DFT results

We ran rev-vdW-DF2 on IrTe6Br3 (R-3c) (+1.5% uniaxial strain parallel to [0001]) and found that its average volume per atom is 31.3 Å³ per atom. We ran MACE-MPA-0 (machine-learned potential) on RhCu4Al5 (C2/m) and found that its average volume per atom is 14.2 Å³ per atom.